Calculated properties

We ran mBEEF on SrAu2P2 (I4/mmm) and found that its volume is 19.8 Å³/atom.